Simulation summary

When TiMo2Si2C5 (R3m, #160) is calculated with MACE-MPA-0 (machine-learned potential), the formation energy from the elements is 0.1 eV atom⁻¹.